DFT results

Compound  Symmetry  Method  Result
CsFeBP$_{2}$O$_{8}$(OH)  P2$_{1}$/c  r2SCAN+U  maximum sphere-projected spin moment 4.03 μ_B; average spin splitting within 1 eV below the valence band maximum 0.013 eV; mean spin splitting ⟨ΔE$_{s}$⟩ of the empty bands (lowest 1 eV) 0.001 eV; stabilization energy of the best altermagnetic state over the best competing magnetic state 0.2 meV per magnetic atom
PtRu$_{2}$O$_{6}$  P-3m1  DFT (r2SCAN)  maximum sphere-projected spin moment 0.49 μ_B
ZnNiOS  P6$_{3}$mc  DFT (r2SCAN)  maximum sphere-projected spin moment 1.55 μ_B; stabilization energy of the best altermagnetic state over the best competing magnetic state -21 meV per magnetic atom
YV$_{2}$Ru$_{2}$  I4/mmm  DFT (r2SCAN)  maximum sphere-projected spin moment 0.53 μ_B